First-principles data

| crystal | system | method | remark | result |
|---|---|---|---|---|
| amorphous Ga2O3 | Ga atom (bonded to 5 O at 1.87 to 2.06 Å), defect-free, quenched sample 3 | LAK on r2SCAN geometries | such values missed their lab check; a learned potential made the glass | ⁷¹Ga NMR quadrupolar coupling parameter C_Q 10.7 MHz |
| InGaZnO4 (amorphous, low density, 4.75 g/cm³) | Ga atom (neighbours O at 1.79, 1.88 and 1.99 Å; H at 1.56 Å; nearest metal Ga at 3.02 Å; 1.56 Å from the defect) at interstitial H (charge -1; as H on metal; nearest metals Ga at 1.6 Å, Ga at 3.3 Å, Zn at 3.5 Å, Zn at 3.5 Å and Ga at 3.6 Å) | LAK on r2SCAN geometries | such values missed their lab check; a learned potential made the glass; usually not the lowest form at this charge; includes a lasting rearrangement of the glass | ⁷¹Ga NMR quadrupolar coupling parameter C_Q 33.4 MHz; electric field gradient asymmetry parameter 0.79 |
| amorphous mixed oxide of indium, gallium and zinc in the atomic proportions 1:3:2 | Ga atom (bonded to 4 O; 3.37 Å from the defect) at interstitial H (charge -1; as a hydroxyl; nearest metals Ga at 2.4 Å, Zn at 2.7 Å, Ga at 2.9 Å, In at 3.1 Å and In at 3.2 Å) | DFT-r2SCAN | such values missed their lab check; a learned potential made the glass; metals trap two of the electrons, and in HSE06 such forms are almost never as stable as charge +1; includes a lasting rearrangement of the glass | ⁷¹Ga NMR quadrupolar coupling parameter C_Q 12.2 MHz; electric field gradient asymmetry parameter 0.25 |
| amorphous ternary oxide containing gallium and zinc in a mole ratio of 5 to 1 | Ga atom (bonded to 5 O at 1.87 to 2.00 Å), quenched, defect-free, sample ID 1 | DFT-r2SCAN | such values missed their lab check; a learned potential made the glass | ⁷¹Ga NMR quadrupolar coupling parameter C_Q 10.9 MHz; electric field gradient asymmetry parameter 0.37 |